When WTa2V3C3 in P3m1 is calculated with DFT (PBEsol), the volume is 12 Å³ per atom.
When rhombohedral RbRuO<sub>3</sub> in R-3m is calculated with HSE06 hybrid DFT, the volume is 15 Å³ per atom.